First-principles data

HSE06-D3(BJ)//r2SCAN+rVV10 predicts that the reaction HfCl4 → HfCl3* + Cl* at a full inhibitor layer of aniline (bound by aniline + OH* → C6H6N* + H2O; 3.6 per nm²) on wurtzite CoO(0001) with 5.7 bridging OH per nm² (a model of cobalt's native oxide) (1.40 nm² cell) (remark: not checked against measurements; from a constrained structure, not a true saddle; the constraint may raise the top) has a transition-state energy (relative to the separated reactants) of -2.50 eV, an activation barrier (from the adsorbed state) of 0.18 eV and a shift of the transition-state energy by the inhibitor (inhibited less uninhibited surface, each at its best site) of 0.47 eV.
DFT (r2SCAN) predicts that Mn incorporated on the La sublattice (Mn_La) in hexagonal La2O3 (net spin 3 μB at charge +1 and 4 μB at charge 0, in a metastable form at charge +1) (remark: one charge is never the lowest (negative U); may be a broken-symmetry spin state; the host also self-traps holes; such energies were too low in their lab check) has a vertical photoionization energy (hole release from charge +1) of 2.72 eV.
ωB97M-V//ωB97X-D3(BJ) gives the gas-phase dissociative electron attachment e⁻ + SnF4(OMe2) → SnF4⁻ + Me2O (remark: not checked against measurements) a thermochemical threshold energy at 0 K of -1.56 eV.
HSE06-D3(BJ)//r2SCAN+rVV10 predicts that the reaction MoOCl4 → MoOCl2* + Cl* + Cl* (in which further bonds part too, opening one of the surface's Si-O bonds) on dried a-SiO2 with strained, exposed Si sites and 1.4 free OH/nm² (1.45 nm² cell) (remark: r2SCAN+rVV10 missed its lab check on barriers; a lower path may exist; one patch of a glass that a learned potential made; the slab has a lower form) has an activation barrier (from the adsorbed state) of 0.03 eV and a transition-state energy (relative to the separated reactants) of -0.89 eV.
r2SCAN+rVV10 gives initially clean bixbyite Y2O3(111) with 6.2 O atoms per nm² each replaced by 2 Cl (1.94 nm² cell) (remark: a rebuilt layer, which a real surface needn't reach) a mean Bader charge before the modification (lifted surface Y bonded to 6 Cl of the added atoms) of 2.19 e and a mean Bader charge after the modification (lifted surface Y bonded to 6 Cl of the added atoms) of 2.17 e.
transition-state theory on ωB97M-V//r2SCAN+rVV10 gives the etch step (*Ge)2(*SiF)SiF + HF(g) → (*Ge)2SiF2 + *SiHF (HF breaking the Si-Si dimer bond; Ge in place of two of the site's Si neighbours) on Si(100)-(2×1), with one F on each dimer atom (1.18 nm² cell) (remark: r2SCAN+rVV10 missed its lab check on barriers) a log10 of the rate of crossing the barrier in s⁻¹ (from the gas at 1 Torr, per free site, 25 °C) of -18.3, a log10 of the rate of crossing the barrier in s⁻¹ (from the gas at 1 Torr, per free site, 250 °C) of -9.1, a log10 of the rate of crossing the barrier in s⁻¹ (from the gas at 1 Torr, per free site, 600 °C) of -4.1, a log10 of the rate constant of crossing the barrier in s⁻¹ (from the adsorbed state, 25 °C) of -13.4, a log10 of the rate constant of crossing the barrier in s⁻¹ (from the adsorbed state, 250 °C) of -2.3 and a log10 of the rate constant of crossing the barrier in s⁻¹ (from the adsorbed state, 600 °C) of 3.6.
r2SCAN-D4/SMD//B3LYP-D4 predicts that the reaction SiF3(OSi(OSiH3)3) + H2O = SiF3(OH) + Si(OH)(OSiH3)3 (aqueous, as written) (undissociated molecules at 1 mol/L in pure water, no explicit solvent) (remark: checked against only a few measurements) has a Gibbs energy of reaction at 25 °C of -4.8 kJ/mol.
DFT (r2SCAN) gives an O atom (bonded to 1 In and 3 Zn; 3.66 Å from the defect) at an O vacancy holding two H (charge +2; as one H on metal and a hydroxyl; the missing O was bonded to 3 In and 1 Ga; nearest metals In at 2.1 Å, In at 2.2 Å, Ga at 2.3 Å, In at 2.4 Å and Ga at 3.4 Å) in amorphous InGaZnO4 (remark: not checked against measurements; a learned potential made the glass; without the cell's charged background, about 0.2 eV higher per unit of positive charge; with the core hole its sign may differ) an initial-state O 1s binding-energy shift (relative to its element's mean in the defect-free film) of 0.13 eV and an initial-state O 1s binding-energy shift (relative to the same atom without the defect) of 0.02 eV.
PBEsol on r2SCAN+rVV10 geometries predicts that an isolated slab with 8 metal-atom layers built from bulk ferroelectric Pca21 HfO2 in the (011) orientation (polar axis c, with 1 × (F⁻ added on the positive face and O replaced by F on the negative face) per 37 Å² cell) (remark: not checked against measurements; rough, as the bare film leaves this phase) has an energy change from the bare film (per pair of charges put on the faces, taking up HF and giving off H2O, negative if favorable) of -1.889 eV.
transition-state theory on optB88-vdW//r2SCAN+rVV10 gives the reaction N-H* + HfCl4 → N-HfCl3* + HCl at a full inhibitor layer of trichloro(propyl)silane (bound by Si(nPr)Cl3 + H* → SiC3H7Cl2* + HCl; 2.6 per nm²) on amorphous Si3N4 with 4.3 NH2 and 4.3 NH per nm² (1.16 nm² cell, gas at 10 Pa) (remark: not checked against measurements; an unconfirmed saddle; its edge-sharing tetrahedra may be unusually reactive; one patch of a glass that a learned potential made; the slab has a lower form; with estimated vibrations) a Arrhenius activation energy of the reaction from the adsorbed state (250 °C) of 2.16 eV, a log10 of the rate constant of the reaction from the adsorbed state in s⁻¹ (250 °C) of -7.7, a log10 of the reverse rate constant in s⁻¹ (250 °C) of 3.6 and a log10 of the reaction probability per collision (250 °C) of -18.7.
LAK on r2SCAN geometries predicts that an O atom (bonded to 3 In; 3.41 Å from the defect) at interstitial H (charge -1; as a hydroxyl; nearest metals Ga at 2.4 Å, In at 2.6 Å, In at 2.7 Å, In at 2.8 Å and In at 3.2 Å) in a-InGaZnO (In:Ga:Zn = 4:1:1) (remark: such values missed their lab check; a learned potential made the glass; metals trap two of the electrons, and in HSE06 such forms are almost never as stable as charge +1; includes a lasting rearrangement of the glass) has a quadrupole coupling C_Q of ¹⁷O of 3.80 MHz.
transition-state theory on rev-vdW-DF2//r2SCAN+rVV10 gives the reaction [C5H7O2]* + MoO2Cl2 → Cl* + [C5H7O2]MoO2Cl* at a full inhibitor layer of acetylacetone (enol) (bound by Hacac → C5H7O2* + ½ H2; 3.3 per nm²) on bare Mo(110) (1.54 nm² cell, gas at 10 Pa) (remark: not checked against measurements; an unconfirmed saddle; the adsorbed precursor is ionized, so this holds only at about one per cell; the product can fall back, so it assumes a further step that takes 1 s; with estimated vibrations) a log10 of the net rate per site in s⁻¹, ignoring competing reactions (250 °C) of -12.4, a log10 of the net rate per site in s⁻¹, ignoring competing reactions (400 °C) of -12.8 and a log10 of the net rate per site in s⁻¹, ignoring competing reactions (550 °C) of -13.1.